## GeHfO₄ (Cmmm)
SevenNet-0 (machine-learned potential) results
lowest optical phonon at the zone centre (negative if imaginary): 133.3 cm⁻¹

## Ge₅C (P6̄2m)
GFN1-xTB (tight binding) results
lowest optical phonon at the zone centre (negative if imaginary): 60.70 cm⁻¹

## RuCoAl2 (Fm-3m)
r2SCAN results
volume: 12 Å³ per atom

## In₂PAs (F4̄3m), -2.4% (001) biaxial strain
HSE06@PBE results
calculated smallest direct gap: 0.829 eV